gaseous HfCp(NH2), name: amido(cyclopentadienyl)hafnium; ωB97M-V//ωB97X-D3(BJ) (remark: spin-contaminated); Hf 6s component of the MO emptied upon vertical ionization: 50 %; Hf 5d component of the MO emptied upon vertical ionization: 44 %; RMS radius of the orbital vacated by vertical ionization: 1.8 Å